Computed values

Formula & Symmetry & Functional & Result \\
\hline
tetragonal BiMnO8Pa2 & I-4 & r2SCAN & main component V_zz of the EFG tensor at Bi 16.6 ×10²¹ V/m²; asymmetry parameter of the electric field gradient at Bi 0.00; Bi quadrupolar coupling magnitude 169 MHz; position of the highest-frequency peak in the bismuth NQR spectrum 28.2 MHz; main component V_zz of the EFG tensor at Mn -5.22 ×10²¹ V/m²; asymmetry parameter of the electric field gradient at Mn 0.00 \\
orthorhombic MgSc2Zn8 & Immm & r2SCAN & bare Drude plasma energy 4.13 eV; minimum unscreened ħω_p over polarizations 3.31 eV; lowest-energy plasmon 13.12 eV; −Re(ε)/Im(ε) at a wavelength of 633 nm 0.44; solar absorptance of an opaque sample 34 %; T_vis of a 10 nm film 20 % \\
tetragonal HfLa2Pt4Si3 & P-4m2 & r2SCAN & imaginary part of the interband dielectric function at 0.5 eV 78; imaginary part of the interband dielectric function at 0.75 eV 45; imaginary part of the interband dielectric function at 1 eV 24; imaginary part of the interband dielectric function at 1.25 eV 15; imaginary part of the interband dielectric function at 1.5 eV 14; imaginary part of the interband dielectric function at 2 eV 15 \\
epsilon-Bi2O3 & Pccn & r2SCAN & electron occupation of the 6s subshell per bismuth atom 1.7; VBM-referenced center of mass of the occupied Bi 6s partial DOS -8.24 eV; electron occupation of the 6p subshell per bismuth atom 1.5; VBM-referenced center of mass of the occupied Bi 6p partial DOS -3.16 eV; electron occupation of the 2p subshell per oxygen atom 5.0; VBM-referenced center of mass of the occupied O 2p partial DOS -2.29 eV \\
triclinic AuI4KO12 & P1 & r2SCAN & stiffness matrix element C24 -0.1 GPa; stiffness matrix element C25 3.1 GPa; stiffness matrix element C26 -1.7 GPa; stiffness matrix element C34 2.5 GPa; stiffness matrix element C35 1.5 GPa; stiffness matrix element C36 -3.1 GPa \\
CsMg4SbP2 & P4/mmm & r²SCAN+rVV10 shifted to the HSE06 gap & computed absorption onset relative to the band gap 0.48 eV; energy at which direct absorption first reaches 10 per micrometre 3.30 eV; α_dir(589 nm) 1.0 per μm; maximum theoretical PV efficiency for a 0.5-micrometer-thick absorber (direct absorption only) 17.5 % \\
SrIn2 & P63/mmc & r2SCAN & hyperbolic spectral bandwidth Δ(ħω) 0.00 eV; mean ε2 over 800–2500 nm (interband only, no Drude term) 16 \\
MgPd12Ga3 & P4/mmm & r2SCAN & imaginary part of the interband dielectric function at 3 eV 12; imaginary part of the interband dielectric function at 5 eV 5.5 \\
tetragonal ordered SrMg0.5Zn0.5 & P4/mmm & r2SCAN & density of states at the Fermi level 0.77 per eV per atom \\
orthorhombic ordered K1.5Na0.5S & Ibam & HSE06 & computed lowest direct bandgap 3.37 eV; computed band gap including spin-orbit coupling 3.36 eV \\
tetragonal KNaO4Se & I-4 & r2SCAN & ab-plane effective electron mass 0.64 mₑ; effective mass of electrons along the crystallographic c axis 0.62 mₑ \\
tetragonal ordered Cs0.5Rb0.5CaBi & P4mm & r²SCAN+rVV10 shifted to the HSE06 gap & computed absorption onset relative to the band gap 0.21 eV; energy at which direct absorption first reaches 10 per micrometre 2.33 eV; α_dir(589 nm) 4.4 per μm; maximum theoretical PV efficiency for a 0.5-micrometer-thick absorber (direct absorption only) 23.9 % \\